{"compound": "orthorhombic WTe2(001) on a triclinic HfZrO4(110) [baddeleyite (110)] substrate", "method": "r2SCAN+rVV10 with HSE06 band edges", "remark": "this method failed a lab check: a barrier's change between two metals on one substrate", "electron barrier [eV]": 3.27, "hole barrier [eV]": 2.09}
{"compound": "P21/m ZrS3(001) on I41/amd ZrSiO4(110)", "method": "r2SCAN+rVV10", "work of separation [J/m²]": 0.24, "shortest distance across [Å]": 3.16, "interface dipole [eV]": -0.05}
{"compound": "P213 CoSi(110) on P6/mmm TaB2(10-11)", "method": "r2SCAN+rVV10", "work of separation [J/m²]": 2.45, "shortest distance across [Å]": 1.98, "contact potential [eV]": 0.55}
{"compound": "cubic SrHg(111) on hexagonal Ti2AlC(0001)", "method": "r2SCAN+rVV10", "work of separation [J/m²]": 2.32, "shortest distance across [Å]": 2.74, "contact potential [eV]": -1.73}
{"compound": "WIr3/4H-SiC(000-1) metal-semiconductor junction", "method": "DFT-r2SCAN", "interface energy [J/m²]": 0.89}
{"compound": "orthorhombic ZrO2(100) on cubic Ni(100)", "method": "r2SCAN+rVV10", "remark": "an idealized interface; this method failed its lab check", "inverse interface capacitance with relaxed ions [m²/F]": 1.2, "added equivalent oxide thickness with relaxed ions [Å]": 0.4}
{"compound": "largely disordered Zn3Mo on amorphous Al2O3 with 4.5 O/nm² between them", "method": "DFT-r2SCAN", "remark": "a learned potential made the glass", "work function of the parted electrode [eV]": 4.628}
{"compound": "tetragonal AgInSe2(101) with a tetragonal CdSnAs2(101) overlayer, coincidence cell 2", "method": "r2SCAN+rVV10 with dielectric-dependent hybrid r2SCAN band edges", "remark": "this method missed its lab check", "valence offset (film less substrate) [eV]": 0.98, "conduction offset (film less substrate) [eV]": 0.12}
{"compound": "Zn0.5Mg0.5Se0.5Te0.5/InP on InP(110)", "method": "HSE06+SOC", "remark": "this method failed a lab check: barrier for electrons", "electron barrier from the first layer into the second [eV]": -0.744}
{"compound": "LaAl0.25Sc0.75O3/La0.5Y0.5ScO3 interface, coherently strained to (001)-oriented GdScO3", "method": "a dielectric-dependent hybrid+SOC", "hole barrier from the first layer into the second [eV]": 0.035, "calculated first layer's gap [eV]": 6.298, "calculated second layer's gap [eV]": 6.345}
{"compound": "tetragonal CdGeAs2(110) with a cubic InP(110) overlayer", "method": "DFT-HSE06", "remark": "not checked against measurements", "valence offset (film less substrate) [eV]": -0.45, "conduction offset (film less substrate) [eV]": 0.48}
{"compound": "Im-3m Nb(110) on Cmcm YGe3(010)", "method": "r2SCAN+rVV10", "work of separation [J/m²]": 4.83, "shortest distance across [Å]": 2.67, "contact potential [eV]": -0.51}
{"compound": "PtTe2/MoSeTe bilayer", "method": "r2SCAN+rVV10 with HSE06 band edges", "remark": "this method failed a lab check: barrier for holes", "hole barrier from the lower sheet into the upper [eV]": -0.534}
{"compound": "cubic GaN(110) with a monoclinic HfSe3(001) overlayer", "method": "r2SCAN+rVV10 with HSE06 band edges", "valence offset (film less substrate) [eV]": 0.20, "conduction offset (film less substrate) [eV]": -1.98}
{"compound": "cubic ZrRh3(111) on triclinic Mg2V2O7(001)", "method": "r2SCAN+rVV10", "shortest distance across [Å]": 2.08, "interface dipole [eV]": 0.05}
{"compound": "tetragonal TiSb2(110) on rhombohedral InF3(11-20)", "method": "r2SCAN+rVV10", "shortest distance across [Å]": 1.95, "interface dipole [eV]": -1.10}